DFT results

| formula | symmetry | system | functional | result |
|---|---|---|---|---|
| Ba2Si3 | Imm2 | on the lattice of Ba2Ge3 | PBEsol | avg. NN distance rNN 2.784 Å; average distance from the Si site to its first coordination shell 2.386 Å |
| ZrHfSiGe | Pmmm | on the lattice of ZrTiSiGe | PBEsol | avg. NN distance rNN 2.688 Å; ⟨d⟩ from the Hf site to its 12 NNs 2.875 Å |
| SnSi4 | C2/m | on the lattice of GeSi4 | PBEsol | avg. NN distance rNN 2.323 Å; ⟨d⟩ from the Sn site to its 4 NNs 2.539 Å |
| Al6GaP7 | R3m | on the lattice of GaAl6As7 | PBE | avg. NN distance rNN 2.481 Å; ⟨d⟩ from the P site to its 4 NNs 2.483 Å |
| CuGeO2 | P4/nmm | on the lattice of SnGeO2 | rev-vdW-DF2 | avg. NN distance rNN 1.962 Å; ⟨d⟩ from the Cu site to its 4 NNs 1.907 Å |
| NaLiSiH6 | F-43m | +1% uniaxial strain along [111], other dimensions held | PBE | avg. NN distance rNN 1.742 Å; minimum first-shell coordination distance d_min of Li 1.929 Å; longest Li–X distance (X = first-shell neighbor) 1.938 Å |
| MgPb2TeO6 | Fm-3m | +1% biaxial strain in the (001) plane, other dimensions held | PBE | avg. NN distance rNN 2.150 Å; minimum first-shell coordination distance d_min of Pb 2.870 Å; longest Pb–X distance (X = first-shell neighbor) 2.884 Å |
| MoSe2 | - | sheet, on the lattice of MoS2 | PBEsol | avg. NN distance rNN 2.493 Å; height difference Δz between the highest and lowest atoms 3.423 Å; ⟨d⟩ from the Se site to its 3 NNs 2.493 Å |
| SnGeSi2O8 | Pmmm | +3% biaxial strain in the (001) plane, other dimensions held | PBEsol | avg. NN distance rNN 1.874 Å; minimum first-shell coordination distance d_min of Si 1.802 Å; longest Si–X distance (X = first-shell neighbor) 1.943 Å |
| MoWS4 | - | sheet, +6% uniaxial strain in its plane, at right angles to a shortest lattice vector, other dimensions held | PBEsol | avg. NN distance rNN 2.402 Å; height difference Δz between the highest and lowest atoms 3.060 Å; minimum first-shell coordination distance d_min of S 2.400 Å; longest S–X distance (X = first-shell neighbor) 2.454 Å |
| Ga4SeS3 | P3m1 | +3.6% biaxial strain in the (0001) plane, other dimensions held | PBE+D3(BJ) | avg. NN distance rNN 2.424 Å; minimum first-shell coordination distance d_min of S 2.406 Å; longest S–X distance (X = first-shell neighbor) 2.409 Å |
| Nb2SrBa3O9 | P63/mmc | +1.5% uniaxial strain along [1-100], other dimensions held | PBEsol | avg. NN distance rNN 2.156 Å; minimum first-shell coordination distance d_min of O 1.877 Å; longest O–X distance (X = first-shell neighbor) 2.164 Å |